According to r2SCAN+rVV10, imidazole adsorbed on amorphous SiO2 with 4.1 Si-CH3 per nm² (undissociated, 0.69 molecules/nm²) (remark: one small patch, and a learned potential made the glass) has a deformation energy of the surface of 0.06 eV, a deformation energy of the adsorbate of 0.01 eV, an interaction energy of the deformed adsorbate and surface of -0.79 eV and a nonlocal dispersion term of the adsorption energy of -0.37 eV.

According to r2SCAN+rVV10, Mo(NtBu)2(NMe2)2 adsorbed on Si(100)-(2×1), with one Cl on each dimer atom (coverage 0.42 per nm², intact) (remark: the gap nearly closes, so it's sensitive to the cell and method) has a deformation energy of the surface of 0.00 eV, a deformation energy of the adsorbate of 0.04 eV, an interaction energy of the deformed adsorbate and surface of -0.65 eV and a nonlocal dispersion term of the adsorption energy of -0.50 eV.